First-principles data

Bi$_{2}$FeO(SeO$_{3}$)$_{2}$Cl$_{3}$ (space group P2$_{1}$/m) was studied in r²SCAN+U+rVV10, where its mean field temperature equals 205 K and its Curie Weiss temperature equals -213 K.
Within r2SCAN, La$_{2}$Pt$_{2}$Ge (space group Immm) is found to have a quadrupole coupling size (Ge) of 41.7 MHz and a highest NQR line (Ge) of 6.83 MHz.
Yb$_{2}$SiS$_{4}$ (space group P2$_{1}$/m) was studied in r2SCAN, where its volume equals 21.6 Å³/atom.
PdAgZn$_{6}$ (space group P$\bar{6}$m2) was studied in r2SCAN, where its resistivity times mean free path along worst axis equals 9.31 ×10⁻¹⁶ Ω m².
LiLu$_{2}$OsO$_{6}$ (space group P2$_{1}$/c) was studied in r2SCAN, where its net magnetic moment equals 0.00 μB/atom.
C18H10Br2N2O4 (space group P21/c) was studied in r²SCAN+rVV10, where its electron mass (along b) equals 2.2 m_e.
Within r2SCAN, HfVCo (space group Imma) is found to have a field gradient Vzz (Hf) of -8.62 ×10²¹ V/m², a field gradient's asymmetry (Hf) of 0.97, a quadrupole coupling size (Hf) of 702 MHz, a highest NQR line (Hf) of 135 MHz, a field gradient Vzz (V) of 0.96 ×10²¹ V/m² and a field gradient's asymmetry (V) of 0.69.
Within r2SCAN, Sc$_{8}$FeBi$_{2}$ (space group Immm) is found to have a states at Fermi level with spin-orbit coupling of 0.74 per eV per atom.
Within r2SCAN, WNi$_{9}$Al$_{2}$ (space group P4/mmm) (remark: metallic, and in good metals electrons carry most of the heat) is found to have a bulk over shear modulus of 2.03, a longitudinal sound speed of 6.22 km/s, a transverse sound speed of 3.39 km/s, a mean sound speed of 3.78 km/s, a Debye temperature of 504 K and a minimum lattice thermal conductivity of 1.4 W/(m K).
Na2CdGeSe4 (space group C2) was studied in r²SCAN+rVV10, where its electron mass (at 2° from the normal to the ab plane) equals 0.22 m_e, its electron mass (along b) equals 0.28 m_e and its electron mass (at 2° from a) equals 0.29 m_e.
Within r²SCAN+U, Fe$_{8}$SiO$_{12}$ (space group P2$_{1}$/m) is found to have a mean Bader charge (Fe) of 1.68 e, a mean Bader charge (Si) of 3.30 e and a mean Bader charge (O) of -1.39 e.
Sr$_{4}$PtZn$_{3}$ (space group Pmm2) was studied in r2SCAN, where its nearest neighbours (Pt–Zn) equals 2.58 Å, its nearest neighbours (Zn–Zn) equals 2.62 Å, its nearest neighbours (Sr–Pt) equals 3.16 Å and its nearest neighbours (Sr–Zn) equals 3.19 Å.
Within r2SCAN, Ca3GaAl (space group Cmcm) is found to have an absorption of a small sphere in water (400 to 700 nm) of 31 μm²/μm³ and an absorption of a small sphere in water (700 to 1350 nm) of 6.5 μm²/μm³.
MgTi4Se8 (space group R-3m) was studied in HSE06, where its calculated band gap equals 0.06 eV.
Within r²SCAN + SOC, C$_{2}$H$_{6}$ClCuSe (space group P2$_{1}$/c) is found to have a valence spin splitting of 0.00 meV, a valence spin splitting coefficient α of 0.00 eV Å, a conduction spin splitting of 0.00 meV and a conduction spin splitting coefficient α of 0.00 eV Å.
CsTl$_{2}$VCl$_{6}$ (space group R$\bar{3}$) was studied in r²SCAN+U+rVV10, where its magnetisation equals 0.075 T.